Task: estimate the r2SCAN with HSE06 band edges result for a Sm contact on ZnSe (110) (remark: this method failed a lab check: a barrier's change between two contacts on one III–V crystal; this method failed a lab check: a barrier's change between two nitrides or other such compounds on Si or Ge; 4f levels left out).
Answer: electron barrier 0.28 eV and hole barrier 2.01 eV

Task: estimate the r2SCAN with HSE06 band edges result for SiO₂ covered by Ru₃Ir (remark: a learned potential made the glass; doubtful).
Answer: hole barrier 4.815 eV